Computed values

At the HSE06 level, tantalum niobium telluride (Ta3Nb2Te4) (Cm, monoclinic) (remark: doubtful: the cell and its end members may not have kept one structure) shows an energy of mixing from Nb5Te4 and Ta5Te4 in the I4/m structure of 15.53 meV/atom.
According to AM05, Te substituting for P in Ba4Au2AsP (P2/m) (1 in 4) (remark: doubtful: it includes the strain energy of another functional's geometry) has a substitution energy of -1.12 eV.